| compound | space group | case | method | remark | result |
|---|---|---|---|---|---|
| BiSbTe3 | P2/m | Cr_Sb, ordered alloy, chemical potentials referenced to the elemental phases | rev-vdW-DF2 with HSE06 band edges | an unsure finite-size correction; not checked against measurements | formation energy with the Fermi level at midgap 0.22 eV; most stable charge state with the Fermi level at midgap 0.00 e |
| zinc-blende cadmium telluride | F-43m | Pt_i, μ_i = μ_i(pure element) for every species | DFT-HSE06 | a lower state may be missing; a hybrid suits this metal reservoir poorly; not checked against measurements | formation energy with the Fermi level at midgap 1.21 eV; most stable charge state with the Fermi level at midgap 0.00 e; defect formation energy at the valence band maximum (q = +1) 0.82 eV; defect formation energy at the valence band maximum (q = 0) 1.21 eV |
| zircon (ZrSiO4) | - | Ru_i, μ_i = μ_i(pure element) for every species | rev-vdW-DF2 with HSE06 band edges | a lower state may be missing; not checked against measurements | formation energy with the Fermi level at midgap 5.07 eV; most stable charge state with the Fermi level at midgap 2 e |
| ordered Mg0.125Zn0.875Se | F-43m | Pt_Zn, ordered alloy, Wyckoff position 4b coordinated by 4 Se atoms at 2.47 Å on average, using elemental reservoirs | DFT-HSE06 | a hybrid suits this metal reservoir poorly; not checked against measurements | formation energy with the Fermi level at midgap 2.83 eV; most stable charge state with the Fermi level at midgap 0.00 e; defect formation energy at the valence band maximum (q = +1) 2.17 eV; defect formation energy at the valence band maximum (q = 0) 2.83 eV; defect formation energy at the valence band maximum (q = -1) 4.47 eV; defect formation energy at the valence band maximum (q = -2) 6.93 eV |
| ordered ZnSe0.25S0.75 | P-43m | Co_i, ordered alloy, chemical potentials referenced to the elemental phases | r2SCAN with HSE06 band edges | a lower state may be missing; not checked against measurements | formation energy with the Fermi level at midgap 1.81 eV; most stable charge state with the Fermi level at midgap 1 e |
| ordered Mg0.5Zn0.5Se | P-4m2 | Si_Zn, ordered alloy, chemical potentials referenced to the elemental phases | rev-vdW-DF2 with HSE06 band edges | not checked against measurements | formation energy with the Fermi level at midgap 1.88 eV; most stable charge state with the Fermi level at midgap 2 e |
| ordered Mg0.75Cd0.25Te | P-43m | Mo_Cd, ordered alloy, chemical potentials referenced to the elemental phases | r2SCAN+rVV10 with HSE06 band edges | not checked against measurements | formation energy with the Fermi level at midgap 3.37 eV; most stable charge state with the Fermi level at midgap 1 e |
| Ge4Se3S | P-1 | interstitial Mg, an ordered alloy, with the pure elements as reservoirs | DFT-HSE06 | a lower state may be missing; not checked against measurements | formation energy with the Fermi level at midgap 0.03 eV; most stable charge state with the Fermi level at midgap 2 e; defect formation energy at the valence band maximum (q = +2) -1.44 eV |
| orthorhombic Sb2Se3 | Pnma | Ti on Sb's site, on the 4c site with 5 Se neighbours at a mean 2.84 Å, with the pure elements as reservoirs | r2SCAN+rVV10 with HSE06 band edges | a lower state may be missing; not checked against measurements | formation energy with the Fermi level at midgap -2.30 eV; most stable charge state with the Fermi level at midgap 1 e |
| rhombohedral antimony telluride | - | Be_Sb, μ_i = μ_i(pure element) for every species | r2SCAN+rVV10 with HSE06 band edges | an unsure finite-size correction; not checked against measurements | formation energy with the Fermi level at midgap -0.05 eV; most stable charge state with the Fermi level at midgap -1 e |
| A-lanthanum oxide | - | K_La, μ_i = μ_i(pure element) for every species | r2SCAN with HSE06 band edges | not checked against measurements | formation energy with the Fermi level at midgap 5.33 eV; most stable charge state with the Fermi level at midgap -2 e |
| cristobalite-like germanium diselenide | I-42d | Bi_Se, μ_i = μ_i(pure element) for every species | r2SCAN+rVV10 with HSE06 band edges | not converged with the cell's size; not checked against measurements | formation energy with the Fermi level at midgap 1.25 eV; most stable charge state with the Fermi level at midgap 0.00 e |
| zinc-blende ZnS | - | N_i, μ_i = μ_i(pure element) for every species | r2SCAN with HSE06 band edges | a lower state may be missing; not checked against measurements | formation energy with the Fermi level at midgap 3.74 eV; most stable charge state with the Fermi level at midgap 0.00 e |
| YAG (YAG) | Ia-3d | Rh_Al, Wyckoff site 16a, coordination number 6 with O ligands, mean distance 1.92 Å, each chemical potential equal to the energy per atom of the pure element | r2SCAN with HSE06 band edges | not checked against measurements | formation energy with the Fermi level at midgap 6.42 eV; most stable charge state with the Fermi level at midgap 0.00 e |
| ordered Ga0.5Al0.5Sb | P-4m2 | Mo_Ga, ordered alloy, chemical potentials referenced to the elemental phases | DFT-HSE06 | a hybrid suits this metal reservoir poorly; not checked against measurements | formation energy with the Fermi level at midgap 3.10 eV; most stable charge state with the Fermi level at midgap 0.00 e; defect formation energy at the valence band maximum (q = +1) 2.62 eV; defect formation energy at the valence band maximum (q = 0) 3.10 eV; defect formation energy at the valence band maximum (q = -1) 3.95 eV |
| orthorhombic germanium selenide | - | vanadium substituting for germanium, μ_i = μ_i(pure element) for every species | rev-vdW-DF2 with HSE06 band edges | not checked against measurements | formation energy with the Fermi level at midgap 0.38 eV; most stable charge state with the Fermi level at midgap 0.00 e |